{"formula": "Al12Ir2Ni9CoLa12", "sg": "Pm", "xc": "r2SCAN+rVV10", "average volume per atom [Å³/atom]": 19.9}
{"formula": "NaMg11Hf11TiB48", "sg": "P6/mmm", "xc": "r2SCAN", "average volume per atom [Å³/atom]": 9.8}